Calculated properties

A silicon dopant on an aluminum site (SiAl) (site 1 of 2) in rhombohedral InAl2BP4 (R3m, rhombohedral) (1 out of 8) was studied in r2SCAN+rVV10, where its energy of substitution equals 1.66 eV.